Simulation summary

Formula & Symmetry & System & Theory & Remark & Result \\
\hline
HCl adsorbed on the Si-terminated TiSi(210) surface (b < c < a) & - & - & detailed balance with unit sticking on optB88-vdW//rev-vdW-DF2 & the same calculation in rev-vdW-DF2 missed its lab check on binding energies & lg(k_des/s⁻¹) at T = 200 °C 9.7; lg(k_des/s⁻¹) at T = 300 °C 10.5; lg(k_des/s⁻¹) at T = 400 °C 11.0 \\
(411) twin boundary in C11b-structured MoSi2 & - & - & r2SCAN & - & radius of the largest empty sphere, measured to the nearest atom center 2.17 angstrom \\
amorphous SiO2 with 4.1 OH per nm², carrying the product of O-H* + Ru(C6H6)(chd) → O-Ru(C6H6)(chd·H)* & - & reaction Ru(C6H6)(chd·H)* + H2 → RuH(C6H6)* + chd·H2, simulation cell cross-section 1.45 nm² & r2SCAN+rVV10 & one patch of a glass that a learned potential made; the precursor's own reaction is doubtful; the reference surface relaxed to a lower form; the slab has a lower form & bond distance of the new Ru-H bond in the final state 1.60 angstrom \\
alpha-Al2O3 & - & Ru interstitial (Ru_{i}), total magnetic moment 1 μB for q = -1 and 0 μB for q = -2 & HSE06 & one charge is never the lowest (negative U); such values missed their lab check & full width at half maximum of the emission band at 0 K for hole capture at charge -2 0.62 eV \\
substitutional Zn at a lattice site 4.6 Å below the stepped Ir(211) surface & - & - & rev-vdW-DF2 & this method missed its lab check on pure metals & formation energy of substitutional Zn on the Ir site (referenced to the elemental solids) 0.12 eV \\
Hf0.5Zr0.5O2:Nd (12.5 cat%) in the monoclinic P21/c phase with compensating V_O on 3.12% of sites & - & fully relaxed Hf14Zr14Nd4O62 supercell, one special quasi-random structure & r2SCAN & - & mean static relative permittivity at constant strain 19.4; minimum principal static dielectric constant (clamped, constant strain) 16.6; intermediate principal value of the clamped static dielectric tensor 20.0; largest principal static dielectric constant at fixed strain 21.6 \\
the gas-phase dissociative electron attachment e⁻ + AlMe2(OPh) → AlMe(OPh) + CH3⁻ & - & - & B2GP-PLYP-D3(BJ)//ωB97X-D3(BJ) & not checked against measurements & 0 K thermochemical threshold energy 3.52 eV \\
gaseous Pt(OH)2 & - & name: dihydroxoplatinum & PBE0-D3(BJ)//ωB97X-D3(BJ) & not checked against measurements; a ground state's spin is unsure & vertical ionization potential 9.63 eV; adiabatic ionisation energy 9.54 eV; EA_vert 2.14 eV; adiabatic electron affinity Eea 2.38 eV \\
the gas-phase reaction HN(CH3)2 + SiF(OSiH3)3 → HF + Si(OSiH3)3(N(CH3)2) & - & second reactant: a molecular model of a fluoride; surface modeled: silica & PW6B95-D3(BJ)//ωB97X-D3(BJ) & not checked against measurements; the saddle lies below the separated products & Δ‡H at 298 K (singlet PES, referenced to separated reactants) 57.3 kJ mol⁻¹ \\
OH-functionalized Si(100)-(2×1) with one OH/H pair on each dimer, identically oriented throughout the row & - & reaction O-H* + BCl3 → O-BCl2* + HCl (first ligand exchange), slab area 1.18 nm² per cell & rev-vdW-DF2//r2SCAN+rVV10 & r2SCAN+rVV10 missed its lab check on barriers & transition-state energy above the adsorbed reactants 0.96 eV; TS energy relative to isolated reactants -0.09 eV; activation barrier for the reverse reaction, starting from the adsorbed products 0.79 eV; overall barrier for reaction and desorption, taken as the largest uphill energy difference from any earlier to any later state 0.96 eV \\
amorphous multicomponent oxide with In, Ga and Zn cations in a mole ratio of 2:1:3 & - & O atom (bonded to 1 In, 1 Ga and 2 Zn; to 2 In and 2 Zn without the defect; 2.94 Å from the defect) at interstitial H (charge +1; as a hydroxyl; nearest metals Zn at 2.3 Å, Zn at 2.3 Å, Zn at 2.7 Å, Zn at 2.7 Å and Ga at 2.8 Å) & r2SCAN & such values missed their lab check; a learned potential made the glass; the sign means little, as η is near 1 & ¹⁷O QCC (C_Q) -1.97 MHz; electric-field-gradient (EFG) asymmetry η 0.97 \\
the gas-phase oxidative addition IrCl(CO)2 + HCl → IrHCl2(CO)2 & - & - & CCSD(T)//ωB97X-D3(BJ) & the same calculation in ωB97M-V missed its lab check on transition metals' reaction enthalpies & enthalpy change of the reaction at 298 K -87.6 kJ mol⁻¹ \\
monoclinic ZrO2 & - & C on the O site adjacent to N on the O site (C_{O}–N_{O}), net charge +1, at the O lattice position having 3 Zr atoms 2.05 to 2.16 Å away & r2SCAN & - & QTAIM charge of a single O atom 3.0 Å away from the defect centre -1.34 e; QTAIM charge of a single Zr atom 3.1 Å away from the defect centre 2.62 e; QTAIM charge of a single O atom 3.2 Å away from the defect centre -1.29 e; QTAIM charge of a single O atom 3.4 Å away from the defect centre -1.36 e; QTAIM charge of a single O atom 3.5 Å away from the defect centre -1.31 e; QTAIM charge of a single O atom 3.6 Å away from the defect centre -1.31 e \\
Mo & Im-3m & step edge parallel to [0-11] (vicinal tilt toward (100)) between (211) terraces, 10-fold coordinated Mo atom (neighbors within 3.25 Å) on the stepped (833) surface with 9.9 Å wide terraces and unreconstructed single-layer steps & PBEsol & - & displacement u⊥ from the bulk lattice site (normal to the vicinal plane, positive outwards) -0.12 angstrom; average bond length change relative to bulk -1.3 %; mean energy of the filled d states (EF set to zero) -2.14 eV \\
Ru & P6_3/mmc & platinum on a ruthenium site at an I2-type (0001) stacking fault & r2SCAN & this method missed its lab check & change in fault energy per 1% of sites, estimated for a dilute random solid solution -16.0 mJ/m² \\
interstitial F at the coincidence interface of NiAl(110) with bcc Ta(110) & - & area per solute 0.70 nm², surface cell ratio 2:3, relative rotation 0°, residual Ta strain 0.1% / 0.1% & r2SCAN & not checked against measurements; an idealized interface, with no sites tried inside the Ta & segregation energy at the most stable site, relative to an interstitial site in bulk NiAl (negative = favourable) -2.55 eV \\
molybdenum carbide MoC & P-6m2 & Co diffusing interstitially & r2SCAN & not checked against measurements & activation energy for migration within the (001) plane 2.17 eV; upper bound on the barrier to 3D long-range migration, Em 4.17 eV; formation energy of the highest transition state for Co migration, referenced to bulk Co 7.48 eV \\
bare β-Si3N4(10-10) & - & etch step HCl(g) → Cl (on 1 Si) + H (on 1 N) (HCl splitting its H-Cl bond, starting over Si and N), 1.32 nm² cell & rev-vdW-DF2//r2SCAN+rVV10 & not checked against measurements; a barrierless path may exist & intrinsic activation barrier (referenced to the adsorbed reactants) 0.09 eV; TS energy relative to isolated reactants -0.54 eV \\
monoclinic HfO2 & P21/c & In on Hf's site & DD-RSH-CAM & a further charge may be stable; this method missed its lab check & highest thermodynamically stable charge state 3 e \\
germanium at the Σ5 (310)[001] symmetric tilt grain boundary in fcc copper & - & one impurity atom per 0.81 nm² & PBEsol & the same calculation in r2SCAN missed its lab check & energy change on moving the solute from a substitutional site in bulk Cu to the most stable segregation site -0.38 eV \\
H adatom on Al/Co-terminated CoAl(110) & - & - & RPBE//rev-vdW-DF2 & the same calculation in rev-vdW-DF2 missed its lab check & ΔE_form, H2(g) reference -0.60 eV \\
otherwise clean In0.25Ga0.75N(10-10) surface & - & reaction H* + H* → H2(g) (recombinative desorption) at two bonded surface atoms (Ga-H and N-H), periodic surface cell, 1.39 nm² & rev-vdW-DF2//r2SCAN+rVV10 & not checked against measurements; one random arrangement of the alloy & reaction energy to the separated products 1.69 eV; reaction energy, final state = products on the surface before desorption 1.59 eV; E_des of the gaseous product 0.09 eV \\
amorphous multicomponent oxide with In, Ga and Zn cations in a mole ratio of 2:2:1 & - & O atom (bonded to 2 In and 1 Ga at 1.80 to 2.12 Å) (the higher in coupling of 2 such), defect-free, melt-quenched sample 2 & r2SCAN with semicore states & such values missed their lab check; a learned potential made the glass & ¹⁷O QCC (C_Q) 4.33 MHz \\
adsorbed ZnCl2 on a hydroxylated wurtzite ZnO(10-10) slab with 3.0 terminal OH, 3.0 bridging OH and 3.0 H2O per square nanometre & - & molecular adsorption, coverage 0.75 nm⁻² & r2SCAN+rVV10 & not checked against measurements; a bond of the surface opens & adsorption energy E_ads (negative = exothermic) -2.24 eV \\